DFT results

In the lab, MgSiO3 (enstatite, Pbca) shows a band gap of 8.8 eV (300 K, normal-incidence specular reflectance). BLYP gives ilmenite-type magnesium metasilicate a calculated min. direct gap of 6.378 eV. DFT (r2SCAN) predicts that WC-type molybdenum phosphide has a resistivity–mean free path product in the basal plane of 13.07 10⁻¹⁶ Ω m² and a ρ × λ parallel to the c axis of 9.186 10⁻¹⁶ Ω m². DFT-LDA gives AsBaMg₂Sb [C2/m, No. 12] a formation enthalpy of -0.89 eV per atom. DFT-LDA predicts that zinc-blende SiGe [F-43m] (-2.4% biaxial strain in the (001) plane) has a softest optical mode frequency at q = 0 (negative if unstable) of 427.9 cm⁻¹. HSE06@PBE gives KInS2 [R-3m] a calculated bandgap of 2.94 eV. PW91 predicts that CNbW [R3m, No. 160] has a density of states within about 0.2 eV of the Fermi energy of 0.593 states/eV per atom and a ⟨vF⟩ of 5.042 10⁵ m/s. SevenNet-0 (machine-learned potential) gives C15 CaPt₂ a formation enthalpy of -0.94 eV per atom. PW91 predicts that LiBO2 [I-42d] (+1.5% biaxial strain in the (001) plane) has a strain energy of 2.057 meV per atom and a mean in-plane stress σ∥ (positive = tensile) of 3.267 GPa.